NV⁻ in 3C-SiC with back C at (−0.8, −0.8, 0)% strain by VASP (PBE) => zero-field splitting D 2126 MHz, rhombic splitting E 397 MHz, contact coupling a of ¹³C at C1 45.0 MHz, dipolar coupling b of ¹³C at C1 28.4 MHz